DFT results

La4Bi2O in I4/mmm, no. 139
functional: r2SCAN+rVV10
net magnetic moment μ: 0.0 μB/atom

LaLuVO5 in Pnma, no. 62
functional: DFT-HSE06
net magnetic moment μ: 0.0 μB/atom

RbAlO2 (rubidium aluminate) in I-42d, no. 122
functional: DFT-r2SCAN
net magnetic moment μ: 0.0 μB/atom

Th4Co5AlSi14 in I4, no. 79
functional: DFT-r2SCAN
net magnetic moment μ: 0.0 μB/atom

Cs3Rb3In6Sb4Te8 in P-1, no. 2
functional: r2SCAN+rVV10
net magnetic moment μ: 0.0 μB/atom

BiCuOSe in P4/nmm
functional: DFT-r2SCAN
net magnetic moment μ: 0.0 μB/atom

ZnGaIO6 in P42nm
functional: r2SCAN+rVV10
net magnetic moment μ: 0.0 μB/atom

Ba3SiTe3Se2 in Pccn, no. 56
functional: SCAN
net magnetic moment μ: 0.0 μB/atom